r2SCAN on HSE06 geometries gives In-site Pd in c-In2O3 (charge 0, spin 1/2, on the In site with 6 O at a mean 2.18 Å, about Ci symmetry, nucleus: In with 6 O at 2.13 to 2.23 Å, 3.32 Å from the atom with the most spin, mean of 2 alike) a quadrupolar coupling constant C_Q of ¹¹⁵In of 118 MHz and a spin density integrated over the atom's Voronoi cell of 0.000 electrons.